Crystal, Symmetry, System, Functional, Result
Al6P5As, C222, "uniaxial strain ∥ [010]: +2.4%, transverse dimensions constant", r2SCAN, mean nearest-neighbor separation 2.397 Å; shortest Al–X distance (X in the first shell) 2.390 Å; maximum first-shell bond length around aluminum 2.453 Å
Au2In3, P-3m1, on the lattice of Ir2In3, r2SCAN, mean nearest-neighbor separation 2.667 Å; mean Au-site bond distance (CN = 11) 2.917 Å
HfAuCu4, F-43m, "+2% biaxial strain in the (001) plane, other dimensions held", r2SCAN, mean nearest-neighbor separation 2.592 Å; shortest Au–X distance (X in the first shell) 2.863 Å; maximum first-shell bond length around gold 3.023 Å
potassium silver titanium fluoride KAgTiF6, P312, in the unit cell of KAgZrF6, r2SCAN, mean nearest-neighbor separation 2.051 Å; mean Ti-site bond distance (CN = 6) 1.883 Å
Ag2AsGaO4, P-3m1, in the unit cell of Ag2InGaO4, r2SCAN, mean nearest-neighbor separation 2.076 Å; mean As-site bond distance (CN = 6) 2.147 Å
B2PAs, P-4m2, +4.5% [100]/[001] shear strain, r2SCAN, mean nearest-neighbor separation 1.979 Å; shortest As–X distance (X in the first shell) 2.025 Å; maximum first-shell bond length around arsenic 2.082 Å
Ga3AlP3Sb, Amm2, on the lattice of Ga3AlAs3Sb, r2SCAN, mean nearest-neighbor separation 2.462 Å; mean P-site bond distance (CN = 4) 2.472 Å
ordered BaLaAgSe0.5S2.5, Cm, in the unit cell of Sr2La2Ag2SeS5, r2SCAN, mean nearest-neighbor separation 2.796 Å; average distance from the Ba site to its first coordination shell 3.154 Å